| Formula | Symmetry | Theory | ΔE to next VB (same spin) [eV] |
|---|---|---|---|
| monoclinic magnesium cobalt nitride (Mg₂CoN₂) | C2/m, monoclinic | DFT (r2SCAN) | 0.00 |